DFT results

Compound & Space group & Case & Method & Remark & Result \\
\hline
TiF + O channel of gas-phase TiOF dissociation & - & - & r2SCAN-D4//ωB97X-D3(BJ) & not checked against measurements; an electronic state is unsure & dissociation energy at 0 K 6.93 eV \\
amorphous 2:1:1 indium-gallium-zinc oxide & - & O atom (bonded to 2 In and 1 Ga; to 3 In and 1 Ga without the defect; 3.34 Å from the defect) at an O vacancy (charge 0; the missing O was bonded to 4 In; nearest metals In at 1.9 Å, In at 2.2 Å, In at 2.6 Å, In at 2.7 Å and Zn at 3.2 Å) & HSE06 on r2SCAN geometries & such values missed their lab check; a learned potential made the glass & ¹⁷O quadrupolar coupling constant C_Q 5.97 MHz \\
amorphous Si$_{3}$N$_{4}$ surface with 4.3 NH$_{2}$ nm⁻² and 4.3 NH nm⁻² & - & reaction RuCpEt(CO)2 → Ru(C5H5)Et(CO)* + CO (RuCpEt(CO)2 = dicarbonyl(cyclopentadienyl)(ethyl)ruthenium) at a full inhibitor layer of acetic acid (bound by AcOH + NH2* → C2H3O2* + NH3; 4.3 per nm²), less one molecule per cell,, 1.16 nm² periodic slab model & r2SCAN+rVV10 & not checked against measurements; an unconfirmed saddle; its edge-sharing tetrahedra may be unusually reactive; one patch of a glass that a learned potential made; the slab has a lower form & transition-state level, with the zero of energy at the separated reactants 1.56 eV; activation energy E$_{a}$ referenced to the adsorbed state 2.42 eV; increase in TS energy caused by the inhibitor, relative to the uninhibited surface, each at its best site 0.16 eV \\
silicon (Si) & - & Sn$_\text{Si}$-H$_\text{i}$, net spin moment: 0 μB for charge +1, 1 μB for charge 0, metastable defect configuration for charge +1 & HSE06 hybrid DFT & one charge is never the lowest (negative U); such barriers missed their lab check, and real ones can be far lower & classical barrier to hole trapping by the defect in charge state 0, from configuration-coordinate curves 0.00 eV; nonradiative hole capture barrier in the Marcus approximation, charge state 0 before capture 0.00 eV \\
amorphous SiO$_{2}$ slab terminated with OH at an areal density of 4.1 nm⁻² & - & etch step (*O)Si(OH)3 + H2O(g) + H2O(g) → *OH + H2O(g) + Si(OH)4(g) (H2O breaking the last Si-O back bond, with a second H2O as the proton's relay; once the site has reacted with 2 H2O), Si site with initial Si-O bond lengths of 1.61, 1.61, 1.63 and 1.65 Å, cleavage of the 1.63 Å bond, 1.45 nm² surface cell & transition-state theory on HSE06-D3(BJ)//r2SCAN+rVV10 with a ωB97M-V cluster correction & r2SCAN+rVV10 missed its lab check on barriers; a higher saddle may lie on the way; one patch of a glass that a learned potential made; one site of one small amorphous model; the products lie above the transition state; the surface is metastable, as it has a lower form & log10(k/s⁻¹) for barrier crossing from the adsorbed state at 25 °C -17.8; log10(k/s⁻¹) for barrier crossing from the adsorbed state at 250 °C -5.8; log10(k/s⁻¹) for barrier crossing from the adsorbed state at 600 °C 0.4 \\
α-Al2O3 & R-3c & P on Al's site, charge -2 & r2SCAN meta-GGA & - & ⟨q$_{Bader}$⟩ over 3 O atoms at 1.9 Å from the defect centre -1.58 e; Bader effective charge of an individual Al atom at a distance of 2.5 Å from the defect center 2.46 e; ⟨q$_{Bader}$⟩ over 6 O atoms at 2.8 Å from the defect centre -1.66 e; ⟨q$_{Bader}$⟩ over 5 Al atoms at 3.0 Å from the defect centre 2.51 e; Bader effective charge of an individual Al atom at a distance of 3.3 Å from the defect center 2.52 e; ⟨q$_{Bader}$⟩ over 3 O atoms at 4.6 Å from the defect centre -1.66 e \\
Br loss from SiBr$_{3}$I* to give SiBr$_{2}$I* and Br* on Si-terminated C49-TiSi$_{2}$(021) (a axis shortest, b axis longest) & - & - & optB88-vdW//rev-vdW-DF2 & the same calculation in rev-vdW-DF2 missed its lab check & forward activation barrier from the adsorbed reactant 0.21 eV; transition-state energy relative to the gas-phase reactant -0.48 eV \\
substitutional Zn at the Ru site 4.2 Å below the Ru/Si-terminated (110) surface of CsCl-type RuSi & - & - & rev-vdW-DF2 & - & vertical position of Zn above the clean surface's outermost atoms -4.19 Å; off-site displacement of Zn 0.06 Å; distance between Zn and the closest Si atom 2.60 Å; distance between Zn and the closest Ru atom 2.79 Å; net Bader charge of Zn 0.26 e; maximum relaxation distance of any host atom 0.12 Å \\
a-InGaZnO$_{4}$ (low density, 4.75 g/cc) & - & O atom (bonded to 2 In, 1 Ga and 1 Zn; 3.06 Å from the defect) at interstitial H (charge -1; as a hydroxyl; nearest metals Zn at 2.5 Å, In at 2.6 Å, Zn at 2.6 Å, In at 3.0 Å and Zn at 3.0 Å) & r2SCAN meta-GGA & such values missed their lab check; a learned potential made the glass; it may ionize in a larger cell; metals trap two of the electrons, and in HSE06 such forms are almost never as stable as charge +1 & ¹⁷O quadrupolar coupling constant C_Q -2.52 MHz; electric field gradient asymmetry parameter 0.62 \\
hafnium (Hf) & P6$_{3}$/mmc, #194 & - & r2SCAN meta-GGA & - & lattice parameter a 3.199 Å; unit-cell edge length c 5.047 Å \\
amorphous 2:1:3 indium-gallium-zinc oxide & - & Ga atom (neighbours O at 1.82, 1.83 and 1.91 Å; nearest metal Ga at 2.81 Å; 2.03 Å from the defect) with the most spin in its sphere at an O vacancy (charge +1; the missing O was bonded to 1 In, 1 Ga and 1 Zn; nearest metals Ga at 2.0 Å, Zn at 2.2 Å, In at 2.3 Å, In at 2.9 Å and Zn at 3.2 Å) & LAK on r2SCAN geometries & a learned potential made the glass; this form is never the stable one in HSE06 & s-orbital spin population in the atom's PAW sphere 0.085 electrons; α minus β p-electron population in the atom's PAW sphere 0.098 electrons; d-orbital spin population in the atom's PAW sphere 0.003 electrons \\
CsTe2O6 & Fd-3m & r2SCAN structure & r2SCAN+SOC + Boltzmann transport with a constant mean free path & not checked against measurements; its Fermi surface is small, so slight doping could change this greatly & transverse ordinary magnetoresistance Δρ/ρ$_{0}$ (three-axis mean, B × mean free path = 100 T·nm) 8.4 %; transverse ordinary magnetoresistance Δρ/ρ$_{0}$ (three-axis mean, B × mean free path = 1000 T·nm) 300 %; orbital Δρ/ρ (B ∥ I, three-axis average, Bℓ = 100 T nm) 1.0 %; orbital Δρ/ρ (B ∥ I, three-axis average, Bℓ = 1000 T nm) 11 % \\
ZrO2 & P42/nmc & Pt on Zr's site, with the pure elements as reservoirs & HSE06 hybrid DFT & a hybrid suits this metal reservoir poorly; not checked against measurements & charge-state -2 formation energy (E$_{F}$ at the VB maximum) 16.74 eV; charge-state -4 formation energy (E$_{F}$ at the VB maximum) 25.23 eV \\
gas-phase dissociative electron attachment e⁻ + SiMe2(NCO) → SiMe2 + NCO⁻ & - & - & B2GP-PLYP-D3(BJ)//ωB97X-D3(BJ) & not checked against measurements & minimum energy thermochemically required for the reaction at 0 K 0.66 eV \\
C49 hafnium disilicide & Cmcm, #63 & - & PBEsol + Boltzmann transport & the same calculation in r2SCAN missed its lab check & phonon-limited electron mean free path at 295 K along the a axis, calculated as ρλ divided by the phonon-limited resistivity 15.5 nm; electron mean free path λ along b at 295 K, from the ρλ product and the phonon-limited resistivity 12.0 nm; EMFP at 295 K, ∥ c (ρλ product / phonon-limited resistivity) 15.0 nm; a-axis electron mean free path at 295 K (current-weighted average) 17.2 nm; current-weighted electron mean free path along the b axis at 295 K 13.0 nm; current-weighted electron MFP along c at 295 K 16.5 nm \\
gaseous IrMeCl2 & - & name: dichloro(methyl)iridium & B2GP-PLYP-D3(BJ)//ωB97X-D3(BJ) & not checked against measurements & vertical ionization potential 9.32 eV; vertical EA 2.60 eV; adiabatic electron affinity 2.78 eV; vertical photodetachment energy of the anion 2.97 eV \\